Computed values

Within DFT-HSE06, NbPdS2 [R-3m] is found to have a theoretical bandgap energy of 0.00 eV.

Within GFN1-xTB (tight binding), GeSi3 [Cmcm] (-1.5% biaxial strain in the (001) plane) is found to have a theoretical bandgap energy of 0.20 eV.